Calculated properties

| formula | symmetry | system | theory | phonon frequency below which 50% of the heat is carried for a grain size of 100 nm [cm^-1] | phonon frequency below which 90% of the heat is carried for a grain size of 100 nm [cm^-1] |
|---|---|---|---|---|---|
| Cu2CoSnSe4 | I-42m | T = 300 K | r2SCAN | 49 | 96 |
| Ba3Ga3NbSi2O14 | P321 | at 600 K | r2SCAN | 50 | 227 |